- α-cristobalite SiO2(101) with 4.9 single silanols per nm², intact adsorbed B(OMe)3, coverage 0.61 per nm²: r2SCAN on r2SCAN+rVV10 geometries change in vacuum level on adsorption (after minus before) -0.61 eV
- Si–H bond cleavage by water, assisted by aqueous H3PO4, in Si(SiH3)(OH)2-H (a cluster model of Si), 3 extra explicit H2O, [etchant] = 1 M, associative pathway: ωB97M-V/C-PCM//B3LYP-D4 (remark: this method missed its lab check; the change with temperature is unreliable) decadic logarithm of the Eyring–Polanyi rate per bond in s⁻¹ at 80 °C with etchant at 1 mol dm⁻³ -2.4, decadic logarithm of the Eyring–Polanyi rate per bond in s⁻¹ at 160 °C with etchant at 1 mol dm⁻³ -1.5
- zinc-blende GaP (space group F-43m), Sn migration by the vacancy mechanism, path: the lowest for long-range travel, on Ga's site, paired with a vacancy of Ga, charge -2: hybrid DFT (HSE06) (remark: not checked against measurements) migration energy barrier 2.29 eV
- Ta(CH3)3Cl2* dissociation into Ta(CH3)3Cl* and Cl* on Si-terminated TaSi2(10-12) with 17.7 preadsorbed Ta atoms per nm², lateral cell area: 1.53 nm²: RPBE//rev-vdW-DF2 (remark: the layer has a lower arrangement that the search missed; the barrier may be far too high, as the path may not begin at the reactant's lowest pose; the surface itself rearranges) transition-state level on the energy profile, with the gas-phase reactant as zero -2.66 eV, difference in gas-referenced transition-state energy between the covered and clean surfaces (covered − clean) -3.76 eV
- orthorhombic ordered Mg0.5Zn0.5O (space group Pmc21), Ru at an interstitial site (Ru(i)), ordered structure, atoms exchanged with the bulk elements: rev-vdW-DF2 with HSE06 band edges (remark: a lower state may be missing; an unsure finite-size correction; not checked against measurements) formation energy (EF = Eg/2) 4.44 eV, ground-state defect charge for EF − EV = Eg/2 2 e
- VCl4 + SiH(CH3)3 → VHCl3 + SiCl(CH3)3 (gas-phase ligand exchange): ωB97X-D3(BJ) length of the first reactant's vanadium–chlorine bond undergoing reaction 2.12 Å, MBO(V–Cl) for the reacting bond in the first reactant 1.20, net charge on the V atom in reactant 1 by Hirshfeld partitioning 0.34 e, r(Si-H) for the reacting bond of reactant 2 1.49 Å, Si-H Mayer BO (reacting bond, reactant 2) 0.94, q(Si) (Hirshfeld, second reactant) 0.36 e
- cubic Ge (space group Fd-3m), Al_Ge at a Lomer edge dislocation, Burgers vector 1/2⟨110⟩, line along ⟨110⟩, glide plane (001), core structure: 5/7 ring, one defect per 16.1 Å of line: DFT (r2SCAN) (remark: this method missed its lab check in Si; the clean dislocation would itself be charged; the crystal between the cell's cores is strongly sheared) binding energy to the dislocation in charge state -1 (positive = attractive) 0.59 eV
- cubic Al1 Os1 (space group Pm-3m), Si-for-Os substitution (Si(Os)), chemical potentials bounded by the elemental phases or spontaneous vacancy formation, competing compounds not considered: DFT (r2SCAN) (remark: not checked against measurements) heat of solution of bulk silicon at the Os-rich limit 0.72 eV, heat of solution of bulk silicon at the Al-rich limit -0.17 eV
- single Zr atom on freestanding pristine monolayer HfSe2 in the 1T phase, at the relaxed adatom position: r2SCAN+rVV10 (remark: this method missed its lab check) out-of-plane distance from the center plane of the sheet 2.54 Å
- polar orthorhombic HfO2 (space group 29) with cation-site Be at 3.12% and compensating O vacancies on 1.56% of the O sublattice, coherent with the (001) plane of the polar phase at -2% biaxial strain, in its own most stable orientation, one SQS supercell (Hf31BeO63): DFT (PBEsol) (remark: not checked against measurements) theoretical bandgap (counting any defect levels) 3.81 eV
- aqueous cleavage of the Si-Si bond of SiH2(NH2)-SiH3 (a cluster model of silicon-rich nitride) by F⁻, 3 extra explicit H2O, [etchant] = 1 M, associative pathway: B3LYP-D4/C-PCM (remark: this method missed its lab check) free-energy increase ΔG at 25 °C between the two states identified by ωB97M-V as setting the barrier 85.9 kJ/mol
- bixbyite In2O3 (space group Ia-3), As on O's site, net spin 0 μB at charge +5 and 1 μB at charge +4, in a metastable form at charge +5: DD-r2SCAN (remark: it has rearranged away from the named sites; one charge is never the lowest (negative U); an unsure charge correction; from an extrapolated curve; such values missed their lab check) structural relaxation energy of the q = +4 state from the atomic positions of the q = +5 state 2.53 eV
- hexagonal La2O3 (space group P-3m1), C on O's site, net spin 1 μB at charge +1 and 2 μB at charge 0, in a metastable form at charge 0: hybrid DFT (HSE06) (remark: one charge is never the lowest (negative U)) ΔQ (+1/0) 4.41 amu^½ Å, ΔR_max between charge states +1 and 0 0.33 Å
- monoclinic Ga2O3, Sn-for-Ga substitution neighboring a Be-for-Ga substitution (Sn(Ga)–Be(Ga)), charge +1, spin 1/2, on the Ga site with 4 O at a mean 1.84 Å and the Ga site with 6 O at a mean 2.00 Å, about Cs symmetry, nucleus: Ga with 4 O at 1.83 to 1.88 Å, 3.36 Å from the atom with the most spin, mean of 2 alike: hybrid DFT (HSE06) (remark: the isotropic part lacks core polarization) principal value of A(⁶⁹Ga) closest to zero -2.29 MHz, middle principal value of A(⁶⁹Ga) by magnitude -3.48 MHz, largest-magnitude principal value of the ⁶⁹Ga hyperfine tensor -3.63 MHz
- ordered Hf0.5Zr0.5O2 (space group Pc), F-for-O substitution neighboring an Al-for-Zr substitution (F(O)–Al(Zr)), polar orthorhombic phase, Hf and Zr in alternate (001) planes, charge -1, spin 1/2, on the O site with 1 Hf and 2 Zr at a mean 2.11 Å, about C1 symmetry, nucleus: Zr with 6 O at 2.08 to 2.44 Å and 1 F at 2.47 Å, with the most spin: r2SCAN on HSE06 geometries net unpaired spin inside the atomic Voronoi polyhedron 0.413 electrons
- SiO2 on polar-face GaN, O atom (bonded to 1 Si at 1.60 Å and 1 Ga at 1.82 Å with an angle of 126°; 2.5 Å from the defect's centre; 0.9 Å into the amorphous SiO2 from the interface at the Ga face (0001) of GaN) at a Ga dangling bond (backed by three N) with added OH (charge 0; 0.4 Å into the amorphous SiO2 from the interface at the Ga face (0001) of GaN) in a stack: PBEsol ΔSCF on HSE06 geometries (remark: atoms' shifts narrowly missed their lab check; one small model of the interface) O 1s core-level shift with respect to the mean binding energy in the interior of a-SiO2 without the defect -1.25 eV, initial-state component of the O 1s binding-energy shift, referenced to the average peak position inside the pristine a-SiO2 -0.28 eV, O 1s final-state shift, referenced to the mean peak position in the interior of the pristine amorphous SiO2 -0.97 eV
- (-111) face of bare monoclinic HfO2, ordered monolayer of the carboxylic acid C7HF5O2 (R-COOH → RCOO* + H*, R = pentafluorophenyl, H* on a surface anion), molecules packed at 3.44 per nm², 3 to a cell: rev-vdW-DF2 (remark: this kind of calculation missed its lab check; such changes were mostly too negative) coating-induced vacuum level shift without band bending -0.38 eV
- amorphous mixed oxide of indium, gallium and zinc in the atomic proportions 3:2:1, H on metal at an O vacancy holding one H (charge +1): DFT (r2SCAN) (remark: such values missed their lab check, which had only other elements; a learned potential made the glass; some sites include a lasting rearrangement of the glass) average absolute quadrupolar coupling constant C_Q of H-2, 6 sites bonded to 1 In and 1 Ga 0.062 MHz
- bilayer of α-In2Se3-type Al2Te3 (fourfold side up) on α-In2Se3-type Al2Te3 (fourfold side down) midway between AbBcA BaCcB and AbBcA CbAaC stacking, stacking sequence read from the bottom up, capital letters denote anions: r2SCAN+rVV10 (remark: not checked against measurements) total energy relative to the AbBcA BaCcB stacking 18.52 meV per unit cell, interlayer gap Δz between the interfacial atomic planes 3.670 Å
- initially bare GaN(10-10) after substitution of 4.1 N per nm², each by 3 F, A = 0.99 nm² per surface cell: rev-vdW-DF2//r2SCAN+rVV10 shift of the vacuum level from the unmodified surface, relative to the potential deep in the slab 2.39 eV
- amorphous In-Zn oxide (In:Zn = 1:3), Zn atom (with a share of the trapped electrons; neighbours O at 1.93, 2.00 and 2.20 Å; nearest metal In at 2.53 Å; 2.84 Å from the defect) at an O vacancy holding one H (charge -1; as H on metal; the missing O was bonded to 2 In and 2 Zn; nearest metals Zn at 2.1 Å, In at 2.2 Å, In at 2.3 Å, Zn at 2.8 Å and Zn at 3.0 Å): DFT (r2SCAN) (remark: such values missed their lab check; a learned potential made the glass; it may ionize in a larger cell; metals trap two of the electrons, and in HSE06 such forms are almost never as stable as charge +1) C_Q(⁶⁷Zn) 23.8 MHz, EFG tensor asymmetry 0.49
- OH⁻-mediated Ge–Si bond scission in the SiGe model cluster GeH2F-SiH3 in water, 3 extra explicit H2O, [etchant] = 1 M, associative pathway: DLPNO-CCSD(T)/CBS//B3LYP-D4 plus ωB97M-V/SMD solvation (remark: this method missed its lab check; ωB97M-V's barriers for Ge and SiGe are far above those from measured etch rates) effective activation Gibbs energy at 25 °C (maximum rise above the lowest preceding minimum, reactants included) 101.9 kJ/mol, decadic logarithm of the Eyring–Polanyi rate per bond in s⁻¹ at 25 °C with etchant at 1 mol dm⁻³ -5.1
- aqueous-phase [Co(C7H5O2)(H2O)5]+, octahedral, quartet, ligand bound by 1 carboxyl O; ligand, in any protonation state: benzoate: B3LYP-D4/C-PCM with no outer waters oxygen–hydrogen bond length for the most positive hydrogen 0.971 Å, ZPVE 598.4 kJ/mol, co-ordination number of the cobalt centre 6
- (Zn, Nb) co-doped BaTiO3 perovskite (1 Zn and 2 Nb on Ti sites per 8 f.u.), lowest-energy configuration found, zero stress, space group Cm, pseudocubic axes with a ≤ b ≤ c: PBEsol on r2SCAN+rVV10 geometries (remark: not checked against measurements) average Born effective charge of Nb along the a axis 7.83 e, mean Nb BEC along b 6.91 e, average c-axis Born charge of niobium 6.91 e, average Born effective charge of Ti along the a axis 6.06 e, mean Ti BEC along b 5.99 e, average c-axis Born charge of titanium 5.99 e
- S_Ni in NiSi(010) (Ni/Si-terminated, site depth 1.6 Å), crystal axes b, a, c in order of increasing length: rev-vdW-DF2 (remark: metastable, as the impurity lies over 1 eV lower away from the site) h_S above the clean-surface top atomic plane -1.12 Å, shift of S from its lattice site 0.78 Å, nearest-neighbor S–Ni distance 2.26 Å, nearest-neighbor S–Si distance 2.26 Å, AIM atomic charge q_S -1.09 e, maximum relaxation distance of any host atom 0.76 Å
- orthorhombic Si2 Zr1 (space group Cmcm), Zn-for-Zr substitution (Zn(Zr)), chemical potentials bounded by the elemental phases or spontaneous vacancy formation, competing compounds not considered: RPBE on r2SCAN geometries (remark: not checked against measurements) heat of solution of bulk zinc at the Zr-rich limit 3.72 eV, heat of solution of bulk zinc at the Si-rich limit 2.06 eV
- beta-Si3N4, Nb-for-Si substitution (Nb(Si)), charge -1, spin 1, about Cs symmetry, nucleus: N with 2 Si at 1.66 to 1.67 Å and 1 Nb at 2.02 Å, 2.02 Å from the atom with the most spin, mean of 2 alike: hybrid DFT (HSE06) smallest-magnitude principal value of the ¹⁴N hyperfine tensor 0.40 MHz, ¹⁴N principal hyperfine coupling constant (middle by magnitude) -3.08 MHz, A(¹⁴N) principal value (largest in magnitude) -3.50 MHz, core-polarization correction to the ¹⁴N Fermi-contact hyperfine coupling -0.80 MHz
- low-density amorphous InGaZnO4 (5.24 g/cm³), O atom (neighbours Zn at 1.90 Å (which has 4 O), Zn at 2.02 Å (4 O), In at 2.21 Å (5 O), In at 2.56 Å (6 O)), defect-free melt-quenched model 7, after rearrangement to a lower-energy configuration, 1 eV broadening, energies calibrated against the measured peak of ZnO: LAK with a full core hole on r2SCAN geometries (remark: such values missed their lab check; a learned potential made the glass) onset energy of the oxygen K-edge NEXAFS spectrum at the 0.25 Mb level 531.35 eV, O K-edge absorption centroid position in the 528–548 eV window 538.14 eV, E_peak (O K-edge XAS, peak 1 of 2) 533.2 eV, O K-edge photoabsorption peak location (no. 2 of 2) 537.0 eV
- Si vacancy with added H near the interface of HfO2/SiO2 on Si(001), 3.0 Å deep in Si, interface 1, top SiO2/Si(001) interface: hybrid DFT (HSE06) (remark: one site in one model; one charge is only metastable; this method missed its lab check) energy of the -1/-2 charge transition level above the valence-band maximum of silicon 1.39 eV
- one Cu atom on free-standing monolayer 1T-PtSe2 with one Pt vacancy: RPBE on r2SCAN+rVV10 geometries (remark: not checked against measurements; may not be converged; a trap on the path costs more to leave; from below, a trap on the path costs more to leave; leaving the opening costs more) through-layer migration barrier for an atom landing on the lower face, relative to its landing site 0.90 eV
- decomposition of SiH3CH3* to CH3* + SiH3* on t-MoSi2(112) with Si termination and a precoverage of 2.4 (CH3)3CN/nm², lateral cell area: 1.65 nm²: harmonic transition-state theory on optB88-vdW//rev-vdW-DF2 (remark: the same calculation in rev-vdW-DF2 missed its lab check on clean surfaces' barriers; a structure isn't fully relaxed; the barrier may be too low, as DFT didn't follow the whole path) log10(k1/s⁻¹), forward step, T = 200 °C -6.7, log10(k1/s⁻¹), forward step, T = 300 °C -3.3, log10(k1/s⁻¹), forward step, T = 400 °C -0.9, log₁₀(k_−1/s⁻¹), reverse step, per site with θ = 1 for each reacting adsorbate, T = 300 °C -4.5, log10 of the unblocked reaction probability per gas-surface encounter at 300 °C (no blocking by the layer) -14.9
- O vacancy with one extra N atom near the interface between (001)-oriented bixbyite In2O3 and an amorphous Al2O3 overlayer, depth in a-Al2O3 = 1.2 Å, relative to interface 1: DFT (r2SCAN) (remark: one site in one model; includes a wider rearrangement of the stack; the same calculation in HSE06 missed its lab check) ε(+4/+2) above EV of bixbyite In2O3 0.90 eV